CoNiGeSi (P21/m) | PET-OMat-S (machine-learned potential) | volume per atom 12.8 Å³/atom